r2SCAN on r2SCAN+rVV10 geometries gives a surface Mo atom (bonded to 10 Mo, and to 3 C of the adsorbate; level with the adsorbate-free surface's top heavy atom) beside intact adsorbed PhSH on Mo(110) (clean surface) (surface coverage 0.89 nm⁻²) (remark: at best metastable, as a reacted form is lower) an initial-state Bader charge of Mo (no core hole) of 0.31 e and a Bader charge of Mo with the core hole (hole charge included) of -0.15 e.